Task: estimate the HISS result for orthorhombic Tl2H2I3Br (space group Fmm2, #42) (+1% equibiaxial strain in (001), other strain components zero).
Answer: theoretical Eg (direct) 3.048 eV, E(ε) − E(0) 0.593 meV/atom and mean in-plane stress σ∥ (positive = tensile) 0.276 GPa

Task: estimate the DFT (r2SCAN) result for tetragonal Hf-V-Ru compound Hf2VRu (space group P4/mmm, #123) (remark: not the ground state).
Answer: mean density of states in a window of roughly ±0.2 eV centred on EF 0.529 states/eV per atom, mean Fermi velocity ⟨vF⟩ 3.149 10⁵ m/s, spin polarization around the Fermi energy -60.86 %, largest single-site spin moment (m_max) 2.204 μ_B, intraband plasma frequency ωp (isotropic average) 3.616 eV and ħω_p,ab 3.774 eV

Task: estimate the DFT (r2SCAN) result for Li2GaVO4 (space group I-4) (remark: without LO-TO splitting).
Answer: top zone-centre optical mode 684 cm^-1

Task: estimate the WC result for orthorhombic lead tin selenide PbSn3Se4 (space group Cmmm, #65).
Answer: V/N 27 Å^3/atom

Task: estimate the DFT (r2SCAN) result for rhombohedral barium hexafluoroiridate(IV) (BaIrF6) (space group R-3m, #166) (biaxial ε∥ = +0.75%, (11-20) plane) (remark: doubtful: the cells may be in different spin or electronic states, so their differences needn't come from the stated change).
Answer: largest single-site spin moment (m_max) 0.596 μ_B, E(ε) − E(0) -14.77 meV/atom and mean in-plane stress σ∥ (positive = tensile) 0.295 GPa

Task: estimate the r²SCAN+SOC result for tetragonal BaNiPF (space group P4/nmm, #129) (biaxial ε∥ = -0.8%, (001) plane).
Answer: V/N 19 Å^3/atom

Task: estimate the GW (G0W0@LDA) result for 1T-HfS2 (space group P-3m1) (-1.5% uniaxial strain along [11-20]).
Answer: theoretical Eg (direct) 2.844 eV

Q: What does PET-MAD-S 1.6+D3(BJ) (machine-learned potential) give for monoclinic C3BrN (space group P2_1/m, #11) (at 2 GPa)?
A: The V/N is 16 Å^3/atom.

Q: What does evGW@r²SCAN give for monoclinic beryllium zinc selenide BeZn3Se4 (space group Pm, #6)?
A: The theoretical Eg (direct) is 3.568 eV.

Q: What does DFT (PBEsol) give for tetragonal cadmium mercury zinc selenide CdHgZn2Se4 (space group P-42m, #111) (remark: doubtful: the gap is so narrow that the bands may be inverted)?
A: The direction-averaged hole mass mh (harmonic mean) is 0.083 mₑ.

Task: estimate the rev-vdW-DF2 result for tetragonal Mg2BC2 (space group I4/mmm, #139).
Answer: polycrystalline transverse sound velocity 4.400 km s⁻¹ and Debye temperature ΘD from the average sound velocity 649.2 K

Task: estimate the DFT (PBEsol) result for hexagonal bismuth copper oxide BiCuO2 (space group P6_3/mmc, #194).
Answer: average electron effective mass 0.39 mₑ